amorphous Si3N4 with 4.3 NH2 and 4.3 NH per nm², reaction N-H* + NiCp2 → N-Ni(C5H5)* + CpH (NiCp2 = bis(cyclopentadienyl)nickel), 1.16 nm² cell, gas at 10 Pa; transition-state theory on optB88-vdW//r2SCAN+rVV10 (remark: r2SCAN+rVV10 missed its lab check on sticking probabilities; a lower path may exist; a spin crossing wasn't calculated; its edge-sharing tetrahedra may be unusually reactive; one patch of a glass that a learned potential made; the slab has a lower form); Arrhenius Ea of the reaction from the adsorbed state at 250 °C: 1.03 eV; log10 of the rate constant from the adsorbed state in s⁻¹ at 250 °C: 0.2; lg(k_rev/s⁻¹), T = 250 °C: 6.8; log10 of the fraction of impinging molecules that react at 250 °C: -9.4
bare amorphous Al2O3, reaction Ru(PhEt)(Et-chd) → Ru(PhEt)* + Et-chd (Ru(PhEt)(Et-chd) = (1-ethyl-1,4-cyclohexadiene)(ethylbenzene)ruthenium), 1.11 nm² cell; r2SCAN+rVV10 (remark: one patch of a glass that a learned potential made); desorption energy E_des of the gas-phase product: 0.93 eV
bare ruthenium(0001), inhibitor layer of imidazole (bound by imidazole → C3H3N2* + ½ H2), 1.57 nm² supercell; r2SCAN+rVV10 (remark: this method missed its lab check on layers' densities and losses; this form may be reached only by further steps); stepwise reaction energy per added molecule for a coverage increase from 0 to 0.6 molecules/nm²: -1.72 eV
H:Si(110) with one H per top Si atom vs a-SiO2 (4.1 OH nm⁻²), initial uptake of Ge2H6 with no inhibitor, precursor pressure of 10 Pa; transition-state theory on optB88-vdW//r2SCAN+rVV10 (no better than guessing on published processes) (remark: r2SCAN+rVV10 missed its lab check on sticking probabilities; first steps on ideal surfaces, not a film's selectivity; one patch of a glass that a learned potential made; the slab has a lower form; this approach missed its lab check on selectivity; uptake on H-terminated Si(110) is rough); log₁₀ of the ratio of uptake rates, H-terminated Si(110) to SiO2, at 400 °C: -6.8; log₁₀ of the ratio of uptake rates, H-terminated Si(110) to SiO2, at 500 °C: -5.8; log₁₀ of the ratio of uptake rates, H-terminated Si(110) to SiO2, at 600 °C: -5.0
Si0.5Ge0.5(100), with OH on each dimer's Si and H on its Ge, on alternate sides of the row, RuO4 adsorbed, 1.22 nm² cell; r2SCAN+rVV10 (remark: not checked against measurements; a lower, reacted state exists; an electron probably moves on adsorption; one random arrangement of the alloy); non-dissociative adsorption energy (negative if bound): -0.83 eV
amorphous SiO2 with 4.1 OH per 100 Å² of surface, (cyclopentadienyl)tris(dimethylamido)hafnium adsorbed on a full inhibitor layer of (dimethylamino)dimethyl(octyl)silane (bound by SiMe2(nOct)(NMe2) + H* → SiC10H23* + C2H7N; 2.8 per nm²), A = 1.45 nm², P = 10 Pa; transition-state theory on HSE06-D3(BJ)//r2SCAN+rVV10 (remark: not checked against measurements; one patch of a glass that a learned potential made; the slab has a lower form; with estimated vibrations); log₁₀ of the equilibrium fractional surface coverage of the undissociated molecule at 250 °C, reactions excluded: -5.7
bare copper(111), reaction RuCpEt(CO)2 → Ru(C5H5)Et(CO)* + CO* (RuCpEt(CO)2 = dicarbonyl(cyclopentadienyl)(ethyl)ruthenium) at a full inhibitor layer of aniline (bound by aniline → C6H6N* + ½ H2; 5.4 per nm²), less one molecule per cell,, A = 1.48 nm², P = 10 Pa; transition-state theory on r2SCAN+rVV10 (remark: not checked against measurements; a lower path may exist; a surface atom is drawn up, over an unknown barrier; from a constrained structure, not a true saddle; the final products' energy is unknown; the inhibitors move aside, over an unknown barrier; with estimated vibrations); log10 of the net rate per site in s⁻¹ at 150 °C, for this reaction in the absence of competing ones: -36.8; log10 of the net rate per site in s⁻¹ at 250 °C, for this reaction in the absence of competing ones: -30.2; log10 of the net rate per site in s⁻¹ at 350 °C, for this reaction in the absence of competing ones: -25.6
AlN(0001), with NH2 on three in four of the top Al atoms and NH3 on the rest, carrying the product of N-H* + Mo(NMe2)4 → N-Mo(NMe2)3* + HNMe2, reaction Mo(NMe2)3* + H2 → MoH(NMe2)2* + HNMe2, A = 1.00 nm², P = 10 Pa; transition-state theory on optB88-vdW//r2SCAN+rVV10 (remark: not checked against measurements; its electronic state is in doubt; the polar slab has an unscreened field; the precursor's own reaction is doubtful; the reference surface relaxed to a lower form); Arrhenius Ea of the reaction from the adsorbed state at 250 °C: 1.32 eV; log10 of the rate constant from the adsorbed state in s⁻¹ at 250 °C: -2.8; log10 of the fraction of impinging molecules that react at 250 °C: -14.9
clean (100) surface of TiN, reaction [C6H5N]H* + TiBr4 → [C6H5N]TiBr3* + HBr at a full inhibitor layer of aniline (bound by aniline → C6H6N* + ½ H2; 4.5 per nm²), less one molecule per cell,, A = 1.78 nm², P = 10 Pa; transition-state theory on r2SCAN+rVV10 (remark: not checked against measurements; from a constrained structure, not a true saddle; the top may be a constrained point on the way into the layer; with estimated vibrations); log10 of the net rate per site in s⁻¹ at 250 °C, for this reaction in the absence of competing ones: -0.9; log10 of the net rate per site in s⁻¹ at 400 °C, for this reaction in the absence of competing ones: -0.9; log10 of the net rate per site in s⁻¹ at 550 °C, for this reaction in the absence of competing ones: -0.9
bare tungsten(110), reaction [C3H4F3S]* + Hf(NMe2)4 → NMe2* + [C3H4F3S]Hf(NMe2)3 (Hf(NMe2)4 = tetrakis(dimethylamido)hafnium) at a full inhibitor layer of CF3C2H4SH (bound by CF3C2H4SH → C3H4SF3* + ½ H2; 6.1 per nm²), A = 1.48 nm², P = 10 Pa; transition-state theory on optB88-vdW//r2SCAN+rVV10 (remark: not checked against measurements; an inhibitor lifts off the surface, over an unknown barrier; from a constrained structure, not a true saddle; the final products' energy is unknown; with estimated vibrations); log10 of the net rate per site in s⁻¹ at 150 °C, for this reaction in the absence of competing ones: -114.0; log10 of the net rate per site in s⁻¹ at 250 °C, for this reaction in the absence of competing ones: -93.5; log10 of the net rate per site in s⁻¹ at 350 °C, for this reaction in the absence of competing ones: -79.5
amorphous HfO2 with 6.7 OH per 100 Å² of surface, reaction O-H* + Hf(NMe2)4 → O-Hf(NMe2)3* + HNMe2 (Hf(NMe2)4 = tetrakis(dimethylamido)hafnium) at a full inhibitor layer of pinacolborane (bound by HBpin + H* → BC6H12O2* + H2; 3.3 per nm²), A = 1.19 nm², P = 10 Pa; transition-state theory on rev-vdW-DF2//r2SCAN+rVV10 (remark: not checked against measurements; from a constrained structure, not a true saddle; one patch of a glass that a learned potential made; with estimated vibrations); log10 of the rate constant from the adsorbed state in s⁻¹ at 250 °C: -56.2
amorphous MoO3 with 4.1 OH per nm² (a model of molybdenum's native oxide), carrying the product of O-H* + Ru(dmpd)2 → O-Ru(dmpd)* + Hdmpd, reaction Ru(dmpd)* + H2 → RuH(dmpd)* + H* (with that H on an atom that held the fragment), 1.46 nm² supercell; rev-vdW-DF2//r2SCAN+rVV10 (remark: not checked against measurements; one patch of a glass that a learned potential made; the precursor's own reaction is doubtful); reaction energy from the separated reactants to the adsorbed products: -0.37 eV
disordered RuO2 layer on Ru(0001), with 3.8 OH per nm² (a model of ruthenium's native oxide), carrying the product of WF6 → WF5* + F* (with further changes of bonds), reaction WF5* + H2 → WHF4* + HF, 1.57 nm² supercell; RPBE//r2SCAN+rVV10 (remark: not checked against measurements; its electronic state is in doubt; one patch of a glass that a learned potential made; the precursor's own reaction is doubtful); activation energy Ea referenced to the adsorbed state: 1.61 eV; transition-state energy relative to the separated reactants: 1.71 eV; reaction energy from the separated reactants to the adsorbed products: 1.42 eV; overall reaction energy, separated reactants to separated products: 1.38 eV; desorption energy E_des of the gas-phase product: -0.04 eV
Si(100)-(2×1), with one H on each dimer atom, carrying the product of Si-H* + Ru(cymene)(chd) → Si-Ru(cymene)(chd·H)*, reaction Ru(cymene)(chd·H)* + H2 → Ru(chd·H)(H2)* + cymene (with further changes of bonds), 1.18 nm² supercell; HSE06-D3(BJ)//r2SCAN+rVV10 (remark: not checked against measurements; a lower path may exist; the precursor's own reaction is doubtful); activation energy Ea referenced to the adsorbed state: 1.23 eV; transition-state energy relative to the separated reactants: 1.14 eV
θ-TaN(0001) (full NH layer at the lattice positions of the next N), reaction N-H* + MoO2Cl2 → N-MoO2Cl* + HCl, A = 0.89 nm², P = 10 Pa; transition-state theory on optB88-vdW//r2SCAN+rVV10 (remark: r2SCAN+rVV10 missed its lab check on sticking probabilities; a structure isn't fully relaxed; crowded by its periodic images; its electronic state is in doubt; the adsorbed molecule is an ion; with estimated vibrations); log10 of the net rate per site in s⁻¹ at 150 °C, for this reaction in the absence of competing ones: -3.0; log10 of the net rate per site in s⁻¹ at 250 °C, for this reaction in the absence of competing ones: -2.5; log10 of the net rate per site in s⁻¹ at 350 °C, for this reaction in the absence of competing ones: -2.2; log10 of the net rate per site in s⁻¹ at 450 °C, for this reaction in the absence of competing ones: -1.9
bare cobalt(0001), reaction CoCp(CO)2 → C7H4CoO2* + H* (by C-H scission; CoCp(CO)2 = dicarbonyl(cyclopentadienyl)cobalt), A = 0.84 nm², P = 10 Pa; transition-state theory on optB88-vdW//r2SCAN+rVV10 (remark: r2SCAN+rVV10 missed its lab check on sticking probabilities; with estimated vibrations); Arrhenius Ea of the reaction from the adsorbed state at 250 °C: 0.84 eV; log10 of the rate constant from the adsorbed state in s⁻¹ at 250 °C: 5.2; log10 of the fraction of impinging molecules that react at 250 °C: 0.0
amorphous Si2N2O with 1.7 NH2, 3.4 OH and 3.4 NH per nm², reaction O-H* + Hf(OtBu)4 → O-Hf(OtBu)3* + tBuOH (Hf(OtBu)4 = tetrakis(tert-butoxo)hafnium), 1.18 nm² cell; ωB97M-V//r2SCAN+rVV10 (remark: r2SCAN+rVV10 missed its lab check on barriers; crowded by its periodic images; its edge-sharing tetrahedra may be unusually reactive; one patch of a glass that a learned potential made; the slab has a lower form); transition-state energy relative to the separated reactants: -1.09 eV
bare molybdenum(110), reaction CoCp2 → C10H9Co* + H* (by C-H scission; CoCp2 = bis(cyclopentadienyl)cobalt), A = 1.12 nm², P = 10 Pa; transition-state theory on r2SCAN+rVV10 (remark: this method missed its lab check on sticking probabilities; crowded by its periodic images; the adsorbed molecule has a nearly broken bond); Arrhenius Ea of the reaction from the adsorbed state at 250 °C: 0.40 eV; log10 of the pre-exponential factor for the reaction from the adsorbed state in s⁻¹ at 250 °C: 13.2; log10 of the rate constant from the adsorbed state in s⁻¹ at 250 °C: 9.3
(0001) facet of wurtzite-type ZnO bearing 5.6 bridging hydroxyl (OH) groups per square nanometer, reaction O-H* + MoCl5 → O-MoCl4* + HCl, 1.08 nm² supercell; rev-vdW-DF2//r2SCAN+rVV10 (remark: r2SCAN+rVV10 missed its lab check on barriers; a higher saddle may lie on the way; the polar slab has an unscreened field; the saddle may be that of another motion); transition-state energy relative to the separated reactants: -2.75 eV
bare iridium(111), tricarbonyl(trimethylenemethane)ruthenium adsorbed on a full inhibitor layer of (dimethylamino)trimethylsilane (bound by SiMe3(NMe2) → SiC5H14N* + ½ H2; 1.9 per nm²), less one molecule per cell,, A = 1.59 nm², P = 10 Pa; transition-state theory on optB88-vdW//r2SCAN+rVV10 (remark: not checked against measurements; with estimated vibrations); log₁₀ of the equilibrium fractional surface coverage of the undissociated molecule at 250 °C, reactions excluded: -4.2
Ge(100)-(2×1):H with one H per dimer atom, reaction Ru(tmm)(CO)3 → Ru(tmm)(CO)2* + CO (Ru(tmm)(CO)3 = tricarbonyl(trimethylenemethane)ruthenium), A = 1.28 nm², P = 10 Pa; transition-state theory on ωB97M-V//r2SCAN+rVV10 (remark: r2SCAN+rVV10 missed its lab check on sticking probabilities; with estimated vibrations); log10 of the rate constant from the adsorbed state in s⁻¹ at 250 °C: -1.2
amorphous WO3 with 4.1 OH per nm² (a model of tungsten's native oxide), reaction MoCl5 → MoCl4* + Cl* at a full inhibitor layer of ethanol (bound by EtOH + OH* → C2H5O* + H2O; 3.4 per nm²), less one molecule per cell,, 1.46 nm² cell; r2SCAN+rVV10 (remark: not checked against measurements; one patch of a glass that a learned potential made); reaction energy from the separated reactants to the adsorbed products: -1.10 eV
a-Ta2O5/O-Ru(EtCp)* with 4.7 OH nm⁻², formed via O-H* + Ru(EtCp)(dmpd) → O-Ru(EtCp)* + Hdmpd, reaction Ru(EtCp)* + H2 → RuH* + EtCpH, 1.27 nm² supercell; ωB97M-V//r2SCAN+rVV10 (remark: not checked against measurements; from a constrained structure, not a true saddle; one patch of a glass that a learned potential made; the precursor's own reaction is doubtful; the slab has a lower form); transition-state energy relative to the separated reactants: 0.35 eV